DFT results

HSE06 (partly with r2SCAN force constants) + T-matrix and Boltzmann transport gives Ni replacing Si (Ni_Si) in 3C-carborundum (charge +2, no free-carrier scattering) (remark: the same calculation in r2SCAN missed its lab check on dopants that give free carriers; the defect's scattering is probably a little low; may not be converged in the phonon mesh; from a small supercell, whose images affect the defect strongly) a n_defect for a 10% reduction in κ_L at 300 K of 4.2e+18 cm⁻³ and a n_defect for a 50% reduction in κ_L at 300 K of 8.1e+19 cm⁻³.